Calculated properties

Formula  Symmetry  Case  Theory  Remark  Result  experiment
Ba2ZrTiO6  Fm-3m  neutral F interstitial, 30-atom cell  r2SCAN+D3(BJ)-ATM  -  net spin moment of the cell 1 μB; largest spin moment on one atom 0.564 μB  -
hexagonal Cl2 F12 Pb7  P-6, no. 174  neutral fluorine vacancy (1-fold site), supercell of 42 atoms  HSE06  doubtful: the result may have an error that comes from the set-up or the analysis  mean outward shift of the defect site's first shell of neighbours -0.259 Å  -
In2Sb2Se3Te3  C2/m  sheet, 2 layers  rVV10  -  electron affinity 5.05 eV  -
monoclinic Si2 Zr1  C2/c, no. 15  silicon-site gold (next to 4 Si and 4 Zr), 1 out of 20  r2SCAN  -  lattice constant a 3.704 Å; lattice constant b 14.89 Å; lattice constant c 3.672 Å; mean distance from the doped site to its 8 nearest neighbours 2.758 Å; change in volume per atom 0.749 %  -
orthorhombic B2 K1 O6 Ta1  Pmn21, no. 31  neutral oxygen vacancy (site 3 of 4), supercell size: 40 atoms, reference: pure elements  HSE06  doubtful: it includes the strain energy of another functional's geometry  formation energy 5.90 eV  -
ferroelectric RbH2PO4  Fdd2, no. 43  neutral hydrogen vacancy, supercell of 32 atoms  HSE06  -  theoretical widest gap near the Fermi level 5.060 eV; theoretical gap between filled and empty levels 1.700 eV; net spin moment of the cell 1 μB; largest spin moment on one atom 0.552 μB  -
zinc-blende MgSe  F-43m  -  r2SCAN  -  mean electron effective mass 0.21 m_e  -
orthorhombic Ba1 O4 S1(001) surface  Pnma, no. 62  thickness t = 3.6 Å  HSE06  -  theoretical smallest direct gap 5.913 eV  -
orthorhombic ordered GaAs0.5Sb0.5  Pmn21, no. 31  -  HSE06  -  theoretical band gap 0.61 eV  GaAs0.5Sb0.5 (alloy, F-43m): band gap 0.81 eV
Pd2AuZn3  P4/mmm  Ag substituting for Pd, 25% Ag  r2SCAN  -  lattice constant a 2.991 Å; lattice constant c 9.907 Å; mean distance from the doped site to its 12 nearest neighbours 2.787 Å; change in volume per atom 1.726 %  -
trigonal Ag1 Au2 Sr1 Zn2  P-3m1, no. 164  -  r2SCAN  -  volume 20.7 Å³/atom  -
Mg3La3PdAu2  P31m  -  rSCAN  -  density of states within about 0.4 eV of the Fermi level 0.822 states/eV per atom  -